Computed values

[HSE] V_O carrying 2 extra H atoms near the GeO2/Ge(001) heterointerface, 0.4 Å into the amorphous GeO2 from interface 1 (remark: one site in one model; not checked against measurements): binding energy (positive if bound) relative to 2 separate atoms of interstitial H 5.0 Å into the amorphous GeO2 (Fermi level at the VBM of Ge) = 0.65 eV, binding energy (positive if bound) relative to 2 separate atoms of interstitial H 5.0 Å into the amorphous GeO2 (Fermi level at mid-gap of Ge) = 1.31 eV, binding energy (positive if bound) relative to 2 separate atoms of interstitial H 5.0 Å into the amorphous GeO2 (Fermi level at the CBM of Ge) = 0.96 eV